First-principles data

With r²SCAN+rVV10, we obtain for GaAl2Si2As3 (R3m) an incompressibility of 81 GPa.